First-principles data

formula  space group  system  functional  remark  result
K2CdSbH  P21/m  (010) surface, 7.2 Å film  PET-OMAD-S (machine-learned potential)  -  surface energy 0.3 J/m²
CrMoNbTa  F-43m  tungsten at the molybdenum position (W_Mo), 1 in 8  hybrid DFT (HSE06)  doubtful: it includes the strain energy of another functional's geometry  substitution energy 0.3 eV